{"formula": "Zr₃PtN", "sg": "No. 63", "case": "(110) slab, 12.8 Å slab", "xc": "HSE06", "density of states within about 0.2 eV of the Fermi energy [states/eV per atom]": 0.493}
{"formula": "Ta₂MoN₃", "sg": "No. 187", "case": "(112̄0) slab, 4.4 Å slab", "xc": "HISS", "remark": "doubtful: it includes the strain energy of another functional's geometry", "specific surface energy [J m-2]": 3.13}
{"formula": "CaLaPt₄", "sg": "No. 216", "case": "neutral antisite Ca on the La sublattice (Ca_La), vs. pure elements, 24 atoms/cell", "xc": "MACE-MPA-0 (machine-learned potential)", "energy of formation [eV]": 0.49}
{"formula": "ScPt2", "sg": "Fddd", "case": "Ni substituting for Pt (next to 6 Pt and 6 Sc), 1 in 16", "xc": "HSE12", "density of states within about 0.4 eV of the Fermi energy [states/eV per atom]": 0.260}
{"formula": "Lu₂ScAlO₆", "sg": "No. 12", "case": "Zr at the Sc position (Zr_Sc), substituted fraction x = 1/4", "xc": "vdW-DF2", "net spin magnetisation per cell [μB]": 0.991, "largest single-site spin moment (m_max) [μB]": 0.470}
{"formula": "La₂Pd₄BiSb₃", "sg": "No. 115", "case": "neutral antisite Pd on the Sb sublattice (Pd_Sb) (5-fold site), vs. pure elements, 30 atoms/cell", "xc": "SevenNet-0 (machine-learned potential)", "energy of formation [eV]": 1.69}
{"formula": "Sc₂HfS₄", "sg": "No. 65", "case": "neutral S vacancy (V_S) (4-fold site), vs. pure elements, 28 atoms/cell", "xc": "PET-MAD-S 1.6 (machine-learned potential)", "energy of formation [eV]": 4.67}
{"formula": "titanium trialuminide (TiAl₃)", "case": "(111) slab, thickness ~11 Å, Pt replacing the outermost Al atoms", "xc": "PBEsol+DMFT", "largest screened d-shell local moment in the paramagnetic phase [μB]": 0.432, "largest unscreened (instantaneous) d-shell local moment [μB]": 1.681, "quasiparticle mass enhancement": 1.223}
{"formula": "Y3Au2Zn3", "sg": "Cmcm", "case": "(110) surface, 8.1 Å film", "xc": "HSE12", "remark": "doubtful: it includes the strain energy of another functional's geometry", "specific surface energy [J m-2]": 1.30}
{"formula": "ZnCdGa", "sg": "No. 129", "xc": "vdW-DF3-opt2", "calculated bandgap energy [eV]": 0.00}
{"formula": "InWO₄F", "sg": "No. 12", "xc": "HSE06", "cell length a [Å]": 9.277, "cell parameter along the b axis [Å]": 7.111, "c [Å]": 8.800}
{"formula": "FeRh4", "sg": "I4/mmm", "case": "neutral Rh vacancy (next to 12 Rh), 25-atom cell", "xc": "r2SCAN", "remark": "not the ground state", "mean radial displacement of the defect's first coordination shell (positive outward) [Å]": -0.032, "greatest distance moved by any host atom [Å]": 0.051}